Computed values

Q: What does r²SCAN give for Ni substituting for Si at the Σ11 (113)[1-10] symmetric tilt grain boundary in fluorite NiSi2 (substituting for Si 1.3 Å from the boundary plane, one antisite atom per 0.72 nm²) (remark: not checked against measurements)?
A: The E_seg relative to a substitutional site in bulk NiSi₂ (negative if bound) is 0.66 eV.